Calculated properties

[DFT-PBEsol] KIrTe2 (space group P63/mmc) (remark: doubtful): low-frequency dielectric constant = 15
[DFT-r2SCAN] K2AuBi (space group Cmcm): low-frequency dielectric constant = 14
[DFT-r2SCAN] Al4SnO8 (space group C2/m): low-frequency dielectric constant = 8
[DFT-PBEsol] AgInTe2 (space group I-42m), +1% biaxial strain in the (110) plane, other dimensions held (remark: doubtful): low-frequency dielectric constant = 13 [experiment: unstrained AgInTe2 (I-42d): static permittivity 8.1 (300 K, E perpendicular to [111])]
[DFT-r2SCAN] Cs3RbCu2P2 (space group Pm), -2.4% (100) biaxial strain (remark: doubtful): low-frequency dielectric constant = 12
[DFT-PBEsol] Cd2HgZnS4 (space group Pmm2) (remark: doubtful): low-frequency dielectric constant = 12
[DFT-PBEsol] Sr3SeTe2 (space group Immm): low-frequency dielectric constant = 12
[DFT-PBEsol] BaAl2O4 (space group Ama2), +1% biaxial strain in the (001) plane: low-frequency dielectric constant = 12
[DFT-r2SCAN] BaSr3CaO5 (space group Cm): low-frequency dielectric constant = 24
[DFT-PBEsol] Ba4SiGeS4Se4 (space group Pm), +1.5% uniaxial strain along [010], other dimensions held: low-frequency dielectric constant = 13
[DFT-PBEsol] SrAgSCl (space group P4/nmm) (remark: doubtful): low-frequency dielectric constant = 28
[DFT-PBEsol] SrBa2Br5Cl (space group Cm): low-frequency dielectric constant = 8